Calculated properties

Ti2Ru intermetallic in P4/mmm, no. 123 / DFT-PBEsol / resistivity from phonons at 300 K (in the basal plane) 32.89 μΩ cm / resistivity from phonons at 300 K (along c) 62.71 μΩ cm / electron-phonon coupling constant λ 0.735 / electrons' mean free path at 300 K 3.653 nm
K3AgBr3I in Cm / DFT-HSE06 / lowest optical phonon at the zone centre (negative if imaginary) 35.05 cm⁻¹
Ti2WNi in Fm-3m / DFT (LDA) / formation energy -0.21 eV per atom
ordered AlP0.4Sb0.6 in I-4m2, no. 119 / PET-OMat-S+D3(BJ) (machine-learned potential) (remark: without LO-TO splitting) / highest zone-center phonon 408 cm⁻¹
CaMgAuAl intermetallic in Cmc21, no. 36 / rev-vdW-DF2 / calculated band gap 0.00 eV
PtRhCu2 in Fm-3m / TM / volume 12.9 Å³ per atom
LaCo4Al intermetallic in Cmmm, no. 65 / optB88-vdW / magnetic moment 0.70 μB per atom
Zr2Co2Au in Immm / DFT-PBEsol / bulk modulus 167 GPa
ZnPdLa2As2O2 in P-4m2, no. 115, +1.6% biaxial strain in the (110) plane / DFT-HSE06 / density of states within about 0.2 eV of the Fermi level 0.345 states/eV per atom / energy relative to the unstrained cell 3.809 meV/atom / mean in-plane stress, positive in tension 2.021 GPa
strontium rhodium chloride SrRhCl6 in R-3m, no. 166 / DFT-PBEsol / formation energy -1.24 eV per atom
L12 Al3Ti, +4.5% shear strain between [110] and [001] / DFT-PBEsol / lowest optical phonon at the zone centre (negative if imaginary) 254.2 cm⁻¹
ytterbium platinum silicide YbPt2Si2 in I4/mmm, no. 139 / DFT-r2SCAN (remark: doubtful) / lowest optical phonon at the zone centre (negative if imaginary) 62.66 cm⁻¹